Computed values

Compound	Symmetry	Case	Method	Result
(010) Pt2GeSi surface	P2_1/m, no. 11	3.7 Å film	PBE	density of states within about 0.2 eV of the Fermi energy 0.633 states/eV per atom
CoPtNi	P3m1	(11-20) surface, 6.5 Å film	PBEsol	density of states within about 0.2 eV of the Fermi energy 1.216 states/eV per atom; spin polarization around the Fermi energy -60.36 %; highest spin moment of any atom 1.974 Bohr magnetons